Simulation summary

compound  symmetry  functional  mean bond length at the Hg site for 8-fold coordination [angstrom]
orthorhombic Y₂AgHgGa₄Al₂  C222  r2SCAN  2.812